First-principles data

Calculations on the reaction Sn(SH)₂(g) + e⁻ → Sn(SH)(g) + SH⁻(g) with B2GP-PLYP-D3(BJ)//ωB97X-D3(BJ) (remark: not checked against measurements) yield a 0 K thermochemical threshold energy of 0.93 eV.
Calculations on the reaction Ga (second layer) + Si (top layer) → Ga (top layer) + Si (second layer) (direct exchange between the top two layers; the two bonded atoms swap places directly, with no adatom or vacancy to help) on clean Si(001)-(2×1) under +1.5% biaxial strain (2.44 nm² cell) with rev-vdW-DF2//r²SCAN+rVV10 (remark: not checked against measurements; a bare dimer is flat rather than buckled in some state; on this stretched face a flat dimer may be lower) yield a forward activation energy of 1.25 eV and an Ea,rev of 1.65 eV.
With r²SCAN+rVV10, we obtain for Ga-substituted wurtzite Al₀.₇₅Sc₀.₂₅N (16.7% cation-site substitution) ((0001) film at +2% biaxial strain, one quasi-random Al28Sc12Ga8N48 cell) a Q_Bader(Al), mean of 2.49 e, a Q_Bader(Ga), mean of 1.64 e, a Q_Bader(Sc), mean of 1.90 e and a Q_Bader(N), mean of -2.20 e.
With r²SCAN on r²SCAN+rVV10 geometries, we obtain for an unsupported (111) nanosheet comprising 8 cationic layers of orthorhombic Pca21-Hf₀.₅Zr₀.₅O₂ (polar axis c, Hf and Zr in alternate planes, with 4 H2O taken up on each face per 45 Å² cell) (remark: not checked against measurements; some molecules are loosely bound and turn easily; sensitive to the arrangement of H) a vacuum level of the positively polarized surface relative to the negatively polarized surface of -4.34 eV.
With r²SCAN+rVV10, we obtain for the 180° domain wall on (21-30) in wurtzite MgS (an IDB* with a kink every 2½ cells, whose step moves those kinks) (remark: not checked against measurements; small changes of the gap are unreliable) a calculated bandgap energy (of a single domain, on the supercell's k-mesh) of 4.1 eV, a calculated bandgap energy (with the walls, on the supercell's k-mesh) of 4.1 eV, a valence band maximum relative to that of a single domain of 0.07 eV and a conduction-band edge shift relative to a single domain of 0.01 eV.
Calculations on an N atom (in C6H18HfMgN3O; bonded to 2 C, Hf and Mg) of the adsorbed product of the step Mg-O-H* + Hf(NMe2)4 → Mg-O-Hf(NMe2)3* + HNMe2 (earlier: MgCp2 binds at O-H and loses Cp as CpH, then H2O replaces the grafted group's Cp with OH, releasing CpH) on α-cristobalite SiO₂(101) with 4.9 Q³ silanols/nm² (coverage 0.61 per nm²) with HSE06 ΔSCF on r²SCAN+rVV10 geometries (remark: not checked against measurements; the product may have lower forms) yield a N 1s XPS peak shift in binding energy, with N bonded to 2 C and one Hf in vapor-phase Hf(NMe2)4 set to zero of 1.03 eV.
With rev-vdW-DF2//r²SCAN+rVV10, we obtain for the reaction butanal → C4H7O* + H* (as an enolate) on OH-terminated a-MoO₃ (4.1 OH/nm²) as a model for molybdenum native oxide (1.46 nm² cell) (remark: not checked against measurements; one patch of a glass that a learned potential made) a reaction energy to the adsorbed products, relative to the separated reactants of -0.54 eV.
Calculations on a Si dangling bond back-bonded to three N atoms near the interface of Si₃N₄ on the polar faces of Al₀.₂₅Ga₀.₇₅N (5.1 Å into the amorphous Si3N4 from interface 2, the N face, (000-1), of Al0.25Ga0.75N against Si3N4) with HSE06 (remark: one site in one model) yield a net magnetic moment (spin only) in charge state 0 of 1 Bohr magnetons, a length of the shortest bond formed by the Si atom, with N, charge state 0 of 1.697 angstrom, an IAO charge of the Si atom, charge state 0 of 1.09 e and a largest Hirshfeld-projected spin on any one atom, an Si atom, charge state 0 of 0.57 Bohr magnetons.
Calculations on one Kr atom in SiCO glass without hydrogen (carbon content 9 at.%, represented by Si₄₂C₁₀O₆₄) (at one cell's lowest site, centred 3.49 Å from the nearest atom of the undisturbed glass, closest contact Kr to O 3.49 Å) with rev-vdW-DF2 on r²SCAN+rVV10 geometries (remark: not checked against measurements; the glass is a bond-switching model) yield a dissolution energy (referenced to the free gas, negative if favorable) of -0.33 eV.
With scalar-relativistic r²SCAN, we obtain for a pair of neutral Na and Au atoms in vacuum (lowest electronic state found) an energy of the highest occupied orbital at an internuclear distance of 0.6 Å of -6.38 eV, an energy of the highest occupied orbital at an internuclear distance of 0.7 Å of -5.36 eV, an energy of the highest occupied orbital at an internuclear distance of 0.8 Å of -4.62 eV, an energy of the highest occupied orbital at an internuclear distance of 0.9 Å of -3.92 eV, an energy of the highest occupied orbital at an internuclear distance of 1 Å of -3.52 eV and an energy of the highest occupied orbital at an internuclear distance of 1.1 Å of -3.30 eV.
When WBe2 (P63/mmc) is measured, a = 4.44, c = 7.27 Å (MgZn2 type (C14)). With r2SCAN, we obtain for C14 WBe2 in P63/mmc a lattice parameter a of 4.441 angstrom and a c lattice constant of 7.304 angstrom.
With r²SCAN + T-matrix and Boltzmann transport, we obtain for the point defect Ga_Be in α-beryllium monoxide (charge +1, no free-carrier scattering, 1e20 defects/cm³) (remark: this method missed its lab check on dopants that give free carriers; the defect's scattering is probably a little low) a lattice thermal conductivity perpendicular to the c axis at 300 K of 170 W/(m K) and a c-axis lattice thermal conductivity κL at 300 K of 176 W/(m K).
Calculations on the band of the N-H stretch of weakly hydrogen-bonded NH bonded to three Al (one mode per cell) at the reacting site before the step N-H* + MoO2Cl2 → N-MoO2Cl* + HCl on (101̄0) surface of AlN with one NH₂ group bonded to each outermost aluminum and one hydrogen atom to each outermost nitrogen (0.9 nm² cell) with PBEsol yield a mean length of the bonds involved in the stretch of 1.044 angstrom.
Calculations on an unsupported (011) nanosheet comprising 8 cationic layers of orthorhombic Pca21-ZrO₂ (polar axis c, at +1.5% biaxial strain, with 1 × (OH⁻ added on the positive face and H⁺ added on the negative face) per 39 Å² cell) with LDA on r²SCAN+rVV10 geometries (remark: not checked against measurements; sensitive to the arrangement of H) yield a vacuum level of the positively polarized surface relative to the negatively polarized surface of 1.20 eV.
With r²SCAN+rVV10, we obtain for SiH3(NMe2) adsorbed on TiN(111), with a full layer of NH in the places of the next N (coverage 1.08 per nm², intact) (remark: not checked against measurements; an idealized termination) an adsorption energy, defined as E(adsorbate/surface) − E(surface) − E(free adsorbate) of -0.48 eV.
Calculations on the first transition state in the aqueous cleavage of the Si-C bond of SiF3-CH3 (a cluster model of a low-k organosilicate) by acid hydrolysis with H3O⁺ (2 further explicit waters, etchant at 1 mol/L, associative path; at this point: Si-O forms) with ωB97M-V/SMD//B3LYP-D4 yield a WBI(Si–C_leaving) of 0.85, an intrinsic atomic orbital partial charge on the central silicon atom of 1.96 e, a leaving-carbon IAO charge of -0.94 e and a Si-O Wiberg bond order (forming bond) of 0.23.
Calculations on a free-standing HfO₂ slab (parent phase: monoclinic P21/c, orientation: (001), cation layers: 6) (with 1 × (3 O replaced by 2 N) on each face per 26 Å² cell) with r²SCAN+rVV10 (remark: not checked against measurements) yield a surface energy σ (mean of both faces, relative to the crystal and free NH3 and H2O at 0 K) of 5.4 J/m^2, an excess energy over the bulk monoclinic (P21/c) polymorph and free NH₃ and H₂O molecules at 0 K of 1483.7 meV per cation, a ΔE per 3 O → 2 N substitution (vs. bare film, NH₃ in, H₂O out, negative if favorable) of 5.557 eV, an abs(E_vac(top face) − E_vac(bottom face)) of 0.00 eV and a ΔIP vs. bare film (bulk VBM reference, mean of both surfaces) of 0.31 eV.
Calculations on a shorted capacitor of polar (Pca21) ZrO2 (111) between Ir(111) electrodes (6 cation planes thick, fcc Ir strained to fit the film, abrupt single-domain model, polarization counted from cubic fluorite) with r²SCAN+rVV10 (remark: not checked against measurements) yield an out-of-plane polarization change ΔPz from cubic fluorite to the film-center structure at zero field of 34.6 μC cm⁻², an electric displacement field (D) at the film midplane of 35.3 μC cm⁻², an out-of-plane strain ε33 at the film's midplane (reference: bulk at the same in-plane lattice) of 0.0 % and a bulk ⟨Δz⟩ (mean out-of-plane polar cation–anion offset) of 0.17 angstrom.
Calculations on cyclo[C(CHCH₃)CHCHCHCH](ads) + O(ads) → cyclo[C(CHCH₂)CHCHCHCH](ads) + OH(ads) on Ru(0001) with optB88-vdW//rev-vdW-DF2 (remark: the same calculation in rev-vdW-DF2 missed its lab check) yield a transition-state energy relative to the separately adsorbed reactants of 1.58 eV.
Calculations on the C_O-C_O complex in alpha-aluminum(III) oxide (charge +2) with r2SCAN (remark: such values missed their lab check) yield an O 1s initial-state CLS (binding-energy scale, perfect-crystal reference) of one atom at a distance of 3.4 Å from the defect centre of 1.10 eV and an O 1s initial-state CLS (binding-energy scale, perfect-crystal reference) of one atom at a distance of 3.8 Å from the defect centre of 0.89 eV.
Calculations on gas-phase SnH₃⁺ production via e⁻ + SnH₃(SH) → SnH₃⁺ + SH + 2e⁻ with B2GP-PLYP-D3(BJ)//ωB97X-D3(BJ) (remark: not checked against measurements) yield a 0 K thermochemical threshold energy of 10.65 eV.
With r²SCAN+rVV10 with HSE06 band edges, we obtain for the point defect Tiᵢ in hexagonal boron nitride (remark: a lower state may be missing) a zero-phonon line (ZPL) for hole capture at q = 0 of 3.88 eV, a dFC (hole capture, initial charge state 0) of 0.48 eV, an average phonon energy for hole capture in charge state 0 of 106 meV, a Huang–Rhys factor S (lower bound, hole capture, q = 0) of 4.6, a classical NMP hole-capture barrier (initial charge state 0) of 5.96 eV and an emission FWHM at 300 K for hole capture in charge state 0 of 0.54 eV.
Calculations on one Au atom on free-standing monolayer 1H-MoSe2 with O in place of one Se of the upper face (at the transition state for passing through) with r²SCAN+rVV10 yield an energy required to deform the sheet of 5.96 eV.
When TiH2 (I4/mmm) is measured, the formation enthalpy is -144.3 kJ/mol (298.15 K). With r²SCAN+rVV10//rev-vdW-DF2, we obtain for ε-titanium(II) hydride (remark: not checked against measurements) a ΔEf of -0.6 eV/atom.